formula  symmetry  system  theory  remark  result
HfSiO4  P2, #3  -  PBEsol  -  mean Hf-site bond distance (CN = 4) 1.962 Å
cubic ZnS  -  uniaxially strained by -1.6% along [001]  PET-OMAD-S (machine-learned potential)  -  lowest optical phonon frequency at Γ (imaginary shown as negative) 277.9 cm^-1
ordered W0.75Mo0.25Se2  Pmm2, #25  uniaxially strained by -1.5% along [010]  PBE+D3(BJ)  -  first-shell W bond distance (max.) 2.535 Å; average Poisson strain 0.097 %
In2GaAs3  Imm2  on the lattice of In2GaP3  PBE  -  average nearest-neighbour interatomic distance 2.457 Å; mean As-site bond distance (CN = 4) 2.517 Å
L11 PtPd  R-3m, #166  -  r²SCAN  doubtful  D(E) averaged from about 0.4 eV below to about 0.4 eV above EF 1.530 states/eV per atom
Mg3Zn5O8  P3m1  P3m1 order with 12% unlike pairs  PBEsol+D3(BJ)  doubtful: it includes the strain energy of another functional's geometry  energy relative to the P3m1 ordering with 25% unlike pairs 1.277 meV/atom
LiPbTiH6  P4/nmm, #129  -  rSCAN  doubtful: it includes the strain energy of another functional's geometry  relative energy vs. F-43m ordering 19.25 meV/atom
Co2Pd  P-3m1, #164  ε_biax = +1.5% in the (0001) plane, all other strains zero  PBE  -  net magnetization 1.27 μB per atom
ordered Hf0.25Ti0.75Si  Pm, #6  under biaxial strain of -4.5% in the (001) plane  PBE  -  first-shell Si bond distance (max.) 2.881 Å; out-of-plane strain ε⊥ for the (001) orientation 4.541 %
Hf5CN4  R-3m  -  PET-OMat-S (machine-learned potential)  -  bulk modulus 249 GPa
NbRu2Al  P4/mmm, #123  uniaxially strained by +1.2% along [100]  PBE  -  lattice parameter c 6.082 Å; density ρ 8.992 g cm⁻³; average nearest-neighbour interatomic distance 2.674 Å; min. Nb–1NN distance 2.703 Å; first-shell Nb bond distance (max.) 2.703 Å; average Poisson strain -0.327 %
ZrTi3Si2Ge2  Pmmm  at 12 GPa  PBE  -  calculated bandgap 0.00 eV
ordered Ge0.75Si0.25O2  Cc, #9  -  SevenNet-l3i5 (machine-learned potential)  -  relative energy vs. P2/m ordering 0.070 meV/atom
AuGaO2  P4/mmm, #123  lattice fixed to that of AuInO2  LDA  -  D(E) averaged from about 0.2 eV below to about 0.2 eV above EF 0.444 states/eV per atom; average vF 2.597 10⁵ m/s
Li2TaNbO6  R3  -0.5% biaxial strain in the (0001) plane  PBEsol  doubtful  effective mass of electrons 3.46 m_0
CaAl2HfO6  P4/mmm, #123  -  HSE06@PBE  -  calculated minimum direct band gap 4.803 eV